Crystal & Symmetry & Case & Theory & Remark & Result \\
\hline
NaCd$_2$GaSe$_4$ & Pmn2$_1$ & - & r²SCAN & - & electron effective mass 0.16 m_e \\
CsIBr$_2$ & R-3m & - & AM05 & - & bulk modulus 12 GPa \\
InBi & P4/nmm & - & rVV10 & doubtful & mean Fermi velocity 6.227 10⁵ m/s \\
cubic TiC & - & -1% uniaxial deformation along [111] & r²SCAN & - & density of states within about 0.2 eV of the Fermi level 0.129 states/eV per atom; energy relative to the unstrained cell 1.324 meV/atom; uniaxial stress, positive in tension -4.327 GPa \\
Y3Au2CuAl3 & P-62m & - & r²SCAN & - & volume 20 Å³/atom \\
MgHg$_2$Zn$_2$Se$_5$ & I-4m2 & - & PBEsol & - & formation energy -0.6 eV/atom \\
Ti$_2$Pt$_2$PbSi & P-4m2 & - & LAK & - & volume 19 Å³/atom \\
Ag$_2$SbAlSe$_4$ & I-4 & - & r2SCAN+D3(BJ)-ATM & - & mean electronic relative permittivity 8.417; long-wavelength refractive index (mean over directions) 2.901 \\
Cd2Zn3Se3Te2 & R3m & +0.5% biaxial strain in the (11-20) plane & Stillinger-Weber (force field) & without LO-TO splitting & highest zone-center phonon 311 cm-1 \\
Pb$_4$CGe$_3$ & P-4m2 & - & r²SCAN & - & computed band gap 0.0 eV \\
Mg3Y & I4/mmm & - & vdW-DF-cx & - & density of states within about 0.2 eV of the Fermi level 0.635 states/eV per atom \\
CsRb$_2$InBr$_3$Cl & Pm & -0.8% isotropic strain within the (001) plane & sX-LDA & - & computed band gap 3.6 eV \\
MgInAlTe$_4$ & I-4 & -1% uniaxial deformation along [100] & r²SCAN & - & energy relative to the unstrained cell 0.271 meV/atom; uniaxial stress, positive in tension -0.253 GPa \\
VAu & P4/mmm & on the lattice of VPt & PBEsol & - & resistivity times mean free path, ρλ (in the basal plane) 4.674 10⁻¹⁶ Ω m²; resistivity times mean free path, ρλ (along c) 9.128 10⁻¹⁶ Ω m² \\
RbKLi$_2$Se$_2$ & P4mm & - & r²SCAN & - & lattice constant a 4.553 Å; lattice constant c 7.403 Å; density 3.207 g/cm³; mean distance to the nearest neighbour 2.896 Å \\
In$_7$Sn$_3$ & C2/m & - & r²SCAN & - & density of states within about 0.2 eV of the Fermi level 0.458 states/eV per atom \\